Simulation summary

compound, symmetry, case, method, remark, result
NaMgAs, P4/nmm, "neutral As(i), 48-atom host supercell, chemical potentials taken from the elemental phases", MACE-MPA-0 (machine-learned potential), -, formation energy 1.52 eV
RbNaF2, P4/mmm, "(110)-oriented surface, 10.6 Å thick", HSE06@PBE, -, electron affinity 0.78 eV
ilmenite sodium antimonate, -, "(10-11)-oriented surface, 9.0 Å thick", PBE+D3(BJ), doubtful: it includes the strain energy of another functional's geometry, surface energy 1.15 J/m2
rutile (titanium dioxide), -, "(110)-oriented surface, 6.5 Å thick", DFT-PBEsol, -, mean distance to the nearest neighbour 1.848 Å; distance between the film's outermost nuclei 5.975 Å; shortest distance between two atoms 1.772 Å